Computed values

The (110) facet of Y₄CoAg in C2/c, monoclinic (13.5 Å thick film) was studied in MACE-MPA-0 (machine-learned potential), where its γ_surf equals 0.67 J m-2.

Within DFT-r2SCAN, the (11-20) facet of ordered Cs₀.₅Rb₀.₅CdP in P-3m1, trigonal (11.0 Å thick film) is found to have a γ_surf of 0.43 J m-2.

Within DFT-r2SCAN, a neutral P antisite on the B site (site 3 of 5) in B₅N₃P₂ in R3m, rhombohedral (40 atoms per supercell) is found to have a greatest distance moved by any host atom of 0.323 Å.

Within DFT-PBEsol, Cd substituting for Sb (4-fold site) in Ba2Cu4AsSb3 in C222 (1 in 9) is found to have a DOS near EF (about ±0.4 eV) of 0.337 states/eV per atom.

La₂ZnIn in P4/mmm, tetragonal was studied in DFT-HSE06, where its DOS near EF (about ±0.2 eV) equals 0.626 states/eV per atom and its mean magnitude of the group velocity on the Fermi surface equals 3.575 10⁵ m/s.

Within rigid-ion Morse (force field), Ca3Al2O6 in I4/mmm is found to have a K0 of 151 GPa.

The (101) surface of MoSi2-type Ti2Pd in I4/mmm (8.8 Å film) was studied in DFT-PBEsol, where its work function Φ equals 3.36 eV.

Within DFT-PBEsol, the (100) facet of BaMnFeAs₂ in I-4m2, tetragonal (3.9 Å thick film) is found to have a work function Φ of 3.98 eV.

Within PBEsol+DMFT, Ti₂Pt₂In in P4/mbm, tetragonal is found to have a largest screened d-shell local moment in the paramagnetic phase of 0.146 μ_B, a largest instantaneous d-shell magnetic moment of 1.593 μ_B and a quasiparticle mass enhancement factor m*/mb of 1.151.

The (001) facet of CoNi₅ in P2/m, monoclinic (18.0 Å thick film) was studied in vdW-DF-cx, where its DOS near EF (about ±0.2 eV) equals 1.403 states/eV per atom, its spin polarisation near the Fermi level equals -76.99 % and its largest single-site spin moment (m_max) equals 1.709 μ_B.

Neutral interstitial La in La₆IrO₁₂ in R-3, rhombohedral (38-atom supercell, referenced to the pure elements) was studied in r²SCAN+D3(BJ)-ATM (remark: doubtful: the run may have ended in a false, metastable or unconverged electronic or spin state), where its defect formation enthalpy ΔHf equals -3.73 eV.

Within DFT-HSE06, a neutral O vacancy in BaIrSbO₆ in P312, trigonal (27 atoms per supercell) is found to have a theoretical HOMO-LUMO gap of 0.654 eV, a total spin moment ms of the cell of 4 μ_B and a largest single-site spin moment (m_max) of 1.206 μ_B.

Within DFT-HSE06, a neutral Hf-on-Ti antisite in Hf2Ti2Al3 in Cmmm (28-atom cell) is found to have a DOS near EF (about ±0.4 eV) of 0.389 states/eV per atom.

Rb3AuBr2 in Immm was studied in DFT-HSE06, where its K0 equals 11 GPa.

The (11-20) facet of Li₂TiN₂ in P-3m1, trigonal (7.6 Å thick film) was studied in GAM, where its theoretical VBM–CBM gap equals 0.82 eV.

Within DFT-HSE06, a Sb dopant on a S site (site 3 of 4) in ordered Mg₀.₂Zn₀.₈S₀.₈Te₀.₂ in R3m, rhombohedral (1/16 substitution) is found to have a theoretical HOMO-LUMO gap of 0.000 eV.

Within SevenNet-l3i5 (machine-learned potential), InNiSb in F-43m, cubic is found to have a K0 of 80 GPa.

A Sn dopant on an Al site in MnAl₁₂ in Im-3, cubic (1/24 substitution) was studied in DFT-r2SCAN, where its substitution energy E_sub equals 0.89 eV.

A neutral Rh antisite on the Pd site in Sc₄Rh₂PdZn in R-3m, rhombohedral (32-atom supercell, referenced to the pure elements) was studied in DFT-PBEsol, where its defect formation enthalpy ΔHf equals -0.24 eV.

Within r²SCAN+SOC, Cu₃AlTe₄ in I-42m, tetragonal is found to have a DOS near EF (about ±0.4 eV) of 0.540 states/eV per atom.

Mn₂GeI₆ in P-31m, trigonal was studied in LDA (VWN) (remark: not the ground state), where its largest single-site spin moment (m_max) equals 4.426 μ_B.

Within HSE12s, Fe6Ga2N in P4/mmm is found to have a largest single-site spin moment (m_max) of 3.291 μ_B.

GaSnTe in R-3m was studied in vdW-DF3-opt1, where its E_f equals -0.14 eV/atom.

Within DFT-r2SCAN, TaNb₄VC₃ in P1, triclinic is found to have a cell length a of 3.111 Å, a unit cell dimension b of 4.912 Å and a length of lattice vector c of 8.126 Å.